zinc-blende CdS (F-43m), (110) surface, 18.7 Å film | RPBE | ionisation energy: 5.91 eV [experiment: CdS (phase not stated): ionisation energy 6.7 eV (single crystal, (110) face, 1x1 surface)]
β-Sn (I41/amd) | DFT (PBEsol) | a-axis length: 5.818 Å | c lattice constant: 3.168 Å | D_calc: 7.351 g/cc | average nearest-neighbour interatomic distance: 3.015 Å | average nearest-neighbor distance around Sn (CN = 6): 3.066 Å [experiment: a = 5.831, c = 3.182 Å (beta, tetragonal), density 7.28 g/cm³ (white tin, 293 K)]
CuTi, thin (11-20)-oriented layer, about 8 Å thick, with aluminum in place of the outermost titanium | DFT (PBE) | computed energy gap: 0.00 eV
monoclinic InGaO3 (C2/m), (100) surface, 6.4 Å film | PET-OMAD-S (machine-learned potential) | surface energy σ: 0.46 J/m^2
PbSnGe2 (Pm, #6) | PET-MAD-S 1.6 (machine-learned potential) | elastic-constant Debye temperature TD: 196.9 K
Na2H (P-3m1, #164), neutral H self-interstitial, simulation box of 27 atoms | rSCAN | DOS within ~0.4 eV of EF: 0.168 states/eV per atom
ordered SnS0.25Se1.75 (Pm, #6), two-dimensional structure, 1 ML | PBE+D3(BJ) | ΔEf: -0.29 eV atom⁻¹
InCo4Fe2Sb (R-3m, #166), Hg on the In site, 1-in-4 replacement | DFT (r2SCAN) (remark: doubtful) | DOS within ~0.4 eV of EF: 0.266 states/eV per atom | spin polarization near EF: 14.94 %